Computed values

Compound  Symmetry  observed  Functional  Result
tetragonal MgCdZn2S4  I-42m, tetragonal  -  Boltzmann equation in the hybrid HSE06  coherence (tunnelling) conductivity normalised to total κL at 300 K (HSE06 + BTE) 0.91 %; lattice thermal conductivity anisotropy ratio κ_max/κ_min at 300 K (BTE, HSE06) 1.04; lowest principal lattice thermal conductivity (LTC) at 300 K from an HSE06 phonon BTE calculation 11.51 W m⁻¹ K⁻¹; average phonon linewidth-to-frequency ratio at 300 K from the Boltzmann transport equation with HSE06 1.33 %; average lattice thermal conductivity at 300 K (HSE06) 11.8 W m⁻¹ K⁻¹
Ba2InNbO6  Fm-3m  -  Boltzmann equation in the hybrid HSE06  coherence (tunnelling) conductivity normalised to total κL at 300 K (HSE06 + BTE) 8.54 %; lattice thermal conductivity anisotropy ratio κ_max/κ_min at 300 K (BTE, HSE06) 1.00; lowest principal lattice thermal conductivity (LTC) at 300 K from an HSE06 phonon BTE calculation 4.92 W m⁻¹ K⁻¹; average phonon linewidth-to-frequency ratio at 300 K from the Boltzmann transport equation with HSE06 2.70 %; average lattice thermal conductivity at 300 K (HSE06) 4.92 W m⁻¹ K⁻¹
Ca2GaSnN  P21/m  -  Boltzmann equation in the hybrid HSE06  coherence (tunnelling) conductivity normalised to total κL at 300 K (HSE06 + BTE) 10.79 %; average phonon linewidth-to-frequency ratio at 300 K from the Boltzmann transport equation with HSE06 6.06 %
BaGa2SiSe6  P1  -  Boltzmann equation in the hybrid HSE06  coherence (tunnelling) conductivity normalised to total κL at 300 K (HSE06 + BTE) 18.19 %; lattice thermal conductivity anisotropy ratio κ_max/κ_min at 300 K (BTE, HSE06) 1.18; lowest principal lattice thermal conductivity (LTC) at 300 K from an HSE06 phonon BTE calculation 0.54 W m⁻¹ K⁻¹; average phonon linewidth-to-frequency ratio at 300 K from the Boltzmann transport equation with HSE06 3.11 %; average lattice thermal conductivity at 300 K (HSE06) 0.584 W m⁻¹ K⁻¹
monoclinic LiYSiO4  P2_1/c, monoclinic  -  Boltzmann equation in the hybrid HSE06  coherence (tunnelling) conductivity normalised to total κL at 300 K (HSE06 + BTE) 7.00 %; κ_lat anisotropy (most conductive over least conductive direction) at T = 300 K in HSE06 1.49; lowest principal lattice thermal conductivity κ_lat at T = 300 K with the HSE06 hybrid functional 5.21 W m⁻¹ K⁻¹; mean phonon Γ/ω (HSE06, 300 K) 1.8 %; direction-averaged lattice thermal conductivity κ_lat at 300 K from the HSE06 phonon BTE 6.50 W m⁻¹ K⁻¹
monoclinic Na2HfTe3  C2/m, monoclinic  -  Boltzmann equation in the hybrid HSE06  coherence (tunnelling) conductivity normalised to total κL at 300 K (HSE06 + BTE) 22.88 %; lattice thermal conductivity anisotropy ratio κ_max/κ_min at 300 K (BTE, HSE06) 1.66; lowest principal lattice thermal conductivity (LTC) at 300 K from an HSE06 phonon BTE calculation 0.49 W m⁻¹ K⁻¹; average phonon linewidth-to-frequency ratio at 300 K from the Boltzmann transport equation with HSE06 6.30 %; average lattice thermal conductivity at 300 K (HSE06) 0.70 W m⁻¹ K⁻¹
orthorhombic CdZnSeS  I2_12_12_1, orthorhombic  -  Boltzmann equation in the hybrid HSE06  coherence (tunnelling) conductivity normalised to total κL at 300 K (HSE06 + BTE) 1.02 %; lattice thermal conductivity anisotropy ratio κ_max/κ_min at 300 K (BTE, HSE06) 1.15; lowest principal lattice thermal conductivity (LTC) at 300 K from an HSE06 phonon BTE calculation 7.37 W m⁻¹ K⁻¹; average phonon linewidth-to-frequency ratio at 300 K from the Boltzmann transport equation with HSE06 1.47 %; average lattice thermal conductivity at 300 K (HSE06) 8 W m⁻¹ K⁻¹
tetragonal NbO(AsO4)  P4/n, tetragonal  -  Boltzmann equation in the hybrid HSE06  coherence (tunnelling) conductivity normalised to total κL at 300 K (HSE06 + BTE) 3.66 %; lattice thermal conductivity anisotropy ratio κ_max/κ_min at 300 K (BTE, HSE06) 2.20; lowest principal lattice thermal conductivity κ_lat at T = 300 K with the HSE06 hybrid functional 4.45 W m⁻¹ K⁻¹; average phonon linewidth-to-frequency ratio at 300 K from the Boltzmann transport equation with HSE06 1.51 %; direction-averaged lattice thermal conductivity κ_lat at 300 K from the HSE06 phonon BTE 8.02 W m⁻¹ K⁻¹
rhombohedral La6WO12  R-3, rhombohedral  -  Boltzmann equation in the hybrid HSE06  coherence (tunnelling) conductivity normalised to total κL at 300 K (HSE06 + BTE) 14.68 %; lattice thermal conductivity anisotropy ratio κ_max/κ_min at 300 K (BTE, HSE06) 1.19; lowest principal lattice thermal conductivity κ_lat at T = 300 K with the HSE06 hybrid functional 2.82 W m⁻¹ K⁻¹; average phonon linewidth-to-frequency ratio at 300 K from the Boltzmann transport equation with HSE06 3.08 %; direction-averaged lattice thermal conductivity κ_lat at 300 K from the HSE06 phonon BTE 3.00 W m⁻¹ K⁻¹
orthorhombic Ta3N5  Cmcm, orthorhombic  -  Boltzmann equation in the hybrid HSE06  coherence (tunnelling) conductivity normalised to total κL at 300 K (HSE06 + BTE) 2.78 %; lattice thermal conductivity anisotropy ratio κ_max/κ_min at 300 K (BTE, HSE06) 1.53; lowest principal lattice thermal conductivity (LTC) at 300 K from an HSE06 phonon BTE calculation 11.68 W m⁻¹ K⁻¹; average phonon linewidth-to-frequency ratio at 300 K from the Boltzmann transport equation with HSE06 1.78 %; direction-averaged lattice thermal conductivity κ_lat at 300 K from the HSE06 phonon BTE 14.79 W m⁻¹ K⁻¹; orientation-averaged phonon thermal conductivity at 300 K for a crystallite size of 20 nm, calculated with the HSE06 hybrid functional 4.8 W m⁻¹ K⁻¹
orthorhombic Zn2TiON2  Cmc2_1, orthorhombic  -  Boltzmann equation in the hybrid HSE06  coherence (tunnelling) conductivity normalised to total κL at 300 K (HSE06 + BTE) 5.46 %; κ_lat anisotropy (most conductive over least conductive direction) at T = 300 K in HSE06 1.8; lowest principal lattice thermal conductivity κ_lat at T = 300 K with the HSE06 hybrid functional 3.90 W m⁻¹ K⁻¹; mean phonon Γ/ω (HSE06, 300 K) 2.2 %; direction-averaged lattice thermal conductivity κ_lat at 300 K from the HSE06 phonon BTE 5.03 W m⁻¹ K⁻¹
orthorhombic Cd2GeO4  Imma, orthorhombic  -  Boltzmann equation in the hybrid HSE06  coherence (tunnelling) conductivity normalised to total κL at 300 K (HSE06 + BTE) 8.00 %; lattice thermal conductivity anisotropy ratio κ_max/κ_min at 300 K (BTE, HSE06) 1.23; lowest principal lattice thermal conductivity (LTC) at 300 K from an HSE06 phonon BTE calculation 5.30 W m⁻¹ K⁻¹; average phonon linewidth-to-frequency ratio at 300 K from the Boltzmann transport equation with HSE06 3.50 %; direction-averaged lattice thermal conductivity κ_lat at 300 K from the HSE06 phonon BTE 5.89 W m⁻¹ K⁻¹; orientation-averaged phonon thermal conductivity at 300 K for a crystallite size of 20 nm, calculated with the HSE06 hybrid functional 2.5 W m⁻¹ K⁻¹
Ag2ZnSiO4  Pc  -  Boltzmann equation in the hybrid HSE06  coherence (tunnelling) conductivity normalised to total κL at 300 K (HSE06 + BTE) 28.92 %; lattice thermal conductivity anisotropy ratio κ_max/κ_min at 300 K (BTE, HSE06) 1.20; lowest principal lattice thermal conductivity (LTC) at 300 K from an HSE06 phonon BTE calculation 0.88 W m⁻¹ K⁻¹; mean phonon Γ/ω (HSE06, 300 K) 7.0 %; direction-averaged lattice thermal conductivity κ_lat at 300 K from the HSE06 phonon BTE 0.98 W m⁻¹ K⁻¹
Mg4Te3Se  P-4m2  -  Boltzmann equation in the hybrid HSE06  coherence (tunnelling) conductivity normalised to total κL at 300 K (HSE06 + BTE) 0.58 %; lattice thermal conductivity anisotropy ratio κ_max/κ_min at 300 K (BTE, HSE06) 1.20; lowest principal lattice thermal conductivity (LTC) at 300 K from an HSE06 phonon BTE calculation 9.97 W m⁻¹ K⁻¹; average phonon linewidth-to-frequency ratio at 300 K from the Boltzmann transport equation with HSE06 0.78 %; average lattice thermal conductivity at 300 K (HSE06) 11.3 W m⁻¹ K⁻¹
orthorhombic Ba2Cu3O5  Cmmm, orthorhombic  -  Boltzmann equation in the hybrid HSE06  coherence (tunnelling) conductivity normalised to total κL at 300 K (HSE06 + BTE) 8.40 %; mean phonon Γ/ω (HSE06, 300 K) 2.7 %
calcium ferrite-type CaAl2O4  Pnma, orthorhombic  -  Boltzmann equation in the hybrid HSE06  coherence (tunnelling) conductivity normalised to total κL at 300 K (HSE06 + BTE) 5.86 %; κ_lat anisotropy (most conductive over least conductive direction) at T = 300 K in HSE06 2.32; lowest principal lattice thermal conductivity κ_lat at T = 300 K with the HSE06 hybrid functional 9.26 W m⁻¹ K⁻¹; mean phonon Γ/ω (HSE06, 300 K) 1.1 %; direction-averaged lattice thermal conductivity κ_lat at 300 K from the HSE06 phonon BTE 13.60 W m⁻¹ K⁻¹
forsterite (Mg2SiO4)  Pnma  thermal conductivity 5.03 W/(m K) (forsterite, 293 K)  Boltzmann equation in the hybrid HSE06  coherence (tunnelling) conductivity normalised to total κL at 300 K (HSE06 + BTE) 5.66 %; lattice thermal conductivity anisotropy ratio κ_max/κ_min at 300 K (BTE, HSE06) 2.17; lowest principal lattice thermal conductivity κ_lat at T = 300 K with the HSE06 hybrid functional 5.60 W m⁻¹ K⁻¹; average phonon linewidth-to-frequency ratio at 300 K from the Boltzmann transport equation with HSE06 1.36 %; direction-averaged lattice thermal conductivity κ_lat at 300 K from the HSE06 phonon BTE 9.47 W m⁻¹ K⁻¹
fergusonite YNbO4  C2/c  -  Boltzmann equation in the hybrid HSE06  coherence (tunnelling) conductivity normalised to total κL at 300 K (HSE06 + BTE) 10.00 %; κ_lat anisotropy (most conductive over least conductive direction) at T = 300 K in HSE06 1.42; lowest principal lattice thermal conductivity κ_lat at T = 300 K with the HSE06 hybrid functional 3.78 W m⁻¹ K⁻¹; mean phonon Γ/ω (HSE06, 300 K) 2.5 %; direction-averaged lattice thermal conductivity κ_lat at 300 K from the HSE06 phonon BTE 4.79 W m⁻¹ K⁻¹
tetragonal MgZnS2  P-4m2, tetragonal  -  Boltzmann equation in the hybrid HSE06  coherence (tunnelling) conductivity normalised to total κL at 300 K (HSE06 + BTE) 0.53 %; lattice thermal conductivity anisotropy ratio κ_max/κ_min at 300 K (BTE, HSE06) 1.25; lowest principal lattice thermal conductivity (LTC) at 300 K from an HSE06 phonon BTE calculation 14.93 W m⁻¹ K⁻¹; average phonon linewidth-to-frequency ratio at 300 K from the Boltzmann transport equation with HSE06 0.94 %; average lattice thermal conductivity at 300 K (HSE06) 17.4 W m⁻¹ K⁻¹
tetragonal La2SnSe  I4_1/amd, tetragonal  -  Boltzmann equation in the hybrid HSE06  coherence (tunnelling) conductivity normalised to total κL at 300 K (HSE06 + BTE) 2.25 %; average phonon linewidth-to-frequency ratio at 300 K from the Boltzmann transport equation with HSE06 0.74 %
Gd2Mo3O12  C2/c  -  Boltzmann equation in the hybrid HSE06  coherence (tunnelling) conductivity normalised to total κL at 300 K (HSE06 + BTE) 24.45 %; average phonon linewidth-to-frequency ratio at 300 K from the Boltzmann transport equation with HSE06 3.15 %
trigonal BaSrFe4O8  P-31m, trigonal  -  Boltzmann equation in the hybrid HSE06  coherence (tunnelling) conductivity normalised to total κL at 300 K (HSE06 + BTE) 28.70 %; average phonon linewidth-to-frequency ratio at 300 K from the Boltzmann transport equation with HSE06 5.93 %
tetragonal AgZn2GaSe4  I-42m, tetragonal  -  Boltzmann equation in the hybrid HSE06  coherence (tunnelling) conductivity normalised to total κL at 300 K (HSE06 + BTE) 2.97 %; lattice thermal conductivity anisotropy ratio κ_max/κ_min at 300 K (BTE, HSE06) 1.01; lowest principal lattice thermal conductivity (LTC) at 300 K from an HSE06 phonon BTE calculation 3.61 W m⁻¹ K⁻¹; average phonon linewidth-to-frequency ratio at 300 K from the Boltzmann transport equation with HSE06 1.87 %; direction-averaged lattice thermal conductivity κ_lat at 300 K from the HSE06 phonon BTE 3.65 W m⁻¹ K⁻¹; orientation-averaged phonon thermal conductivity at 300 K for a crystallite size of 20 nm, calculated with the HSE06 hybrid functional 1.21 W m⁻¹ K⁻¹
monoclinic Hg2ZnTe3  Cc, monoclinic  -  Boltzmann equation in the hybrid HSE06  coherence (tunnelling) conductivity normalised to total κL at 300 K (HSE06 + BTE) 7.23 %; lattice thermal conductivity anisotropy ratio κ_max/κ_min at 300 K (BTE, HSE06) 1.33; lowest principal lattice thermal conductivity (LTC) at 300 K from an HSE06 phonon BTE calculation 1.02 W m⁻¹ K⁻¹; mean phonon Γ/ω (HSE06, 300 K) 4.8 %; direction-averaged lattice thermal conductivity κ_lat at 300 K from the HSE06 phonon BTE 1.18 W m⁻¹ K⁻¹